Calculated properties

Q: What does HSE06 on r2SCAN+rVV10 geometries give for a bilayer of GaSe-type In2SSe (S-In-In-Se from the bottom) on GaSe-type In2SSe (Se-In-In-S from the bottom) in AbbA BccB stacking (sites lettered from the bottom, anions in capitals) (remark: not checked against measurements)?
A: The average electrostatic potential at the top-layer atoms relative to the bottom-layer atoms is 36.3 mV.

Task: estimate the rev-vdW-DF2 with spin-orbit coupling result for a bilayer of GaSe-type GaInSe2 (Se-In-Ga-Se from the bottom) on GaSe-type GaInSe2 (Se-Ga-In-Se from the bottom) in AbbA BccB stacking (registry given bottom first, anions in caps) (remark: not checked against measurements).
Answer: average electrostatic potential at the top-layer atoms relative to the bottom-layer atoms -13.3 mV